DFT results

Crystal, Space group, Functional, Result
ordered GdBeGe0.5Si0.5, P-6m2, r2SCAN meta-GGA, magnitude of e²qQ/h at the Ge site 10.0 MHz; highest zero-field quadrupole resonance frequency of the Ge nuclei 1.67 MHz; electric field gradient (EFG) Vzz at silicon nuclei 0.31 ×10²¹ V/m²; Si quadrupolar asymmetry parameter ηQ 0.00
Rb2Cu2HfSe4, C2/m, r2SCAN+rVV10, magnitude of e²qQ/h at the Cu site 7.36 MHz; highest zero-field quadrupole resonance frequency of the Cu nuclei 4.10 MHz; electric field gradient (EFG) Vzz at hafnium nuclei -9.94 ×10²¹ V/m²; Hf quadrupolar asymmetry parameter ηQ 0.33; magnitude of e²qQ/h at the Hf site 810 MHz; highest zero-field quadrupole resonance frequency of the Hf nuclei 172 MHz
LaPd4Si2, P42/mnm, r2SCAN meta-GGA, magnitude of e²qQ/h at the Pd site 65.1 MHz; highest zero-field quadrupole resonance frequency of the Pd nuclei 17.4 MHz; electric field gradient (EFG) Vzz at silicon nuclei -0.28 ×10²¹ V/m²; Si quadrupolar asymmetry parameter ηQ 0.70
SrAu2(SO4)4, Fddd, r2SCAN meta-GGA, magnitude of e²qQ/h at the S site 7.96 MHz; highest zero-field quadrupole resonance frequency of the S nuclei 4.35 MHz
ordered Hf0.5Zr0.5FeIrAl, P-4m2, r2SCAN meta-GGA, magnitude of e²qQ/h at the Zr site 0.182 MHz; highest zero-field quadrupole resonance frequency of the Zr nuclei 0.055 MHz; electric field gradient (EFG) Vzz at iron nuclei -0.23 ×10²¹ V/m²; Fe quadrupolar asymmetry parameter ηQ 0.97
LaPdSi2, Cmcm, r2SCAN meta-GGA, magnitude of e²qQ/h at the Pd site 39.2 MHz; highest zero-field quadrupole resonance frequency of the Pd nuclei 11.0 MHz
GaCr3VSe8, R3m, r2SCAN meta-GGA, magnitude of e²qQ/h at the Cr site 3.39 MHz; highest zero-field quadrupole resonance frequency of the Cr nuclei 1.89 MHz; electric field gradient (EFG) Vzz at vanadium nuclei 1.86 ×10²¹ V/m²; V quadrupolar asymmetry parameter ηQ 0.00; magnitude of e²qQ/h at the V site 2.33 MHz; highest zero-field quadrupole resonance frequency of the V nuclei 0.500 MHz
Ca2CuAl3, P63/mmc, r2SCAN meta-GGA, magnitude of e²qQ/h at the Cu site 5.75 MHz; highest zero-field quadrupole resonance frequency of the Cu nuclei 2.87 MHz; electric field gradient (EFG) Vzz at aluminum nuclei 0.91 ×10²¹ V/m²; Al quadrupolar asymmetry parameter ηQ 0.30; magnitude of e²qQ/h at the Al site 3.22 MHz; highest zero-field quadrupole resonance frequency of the Al nuclei 0.949 MHz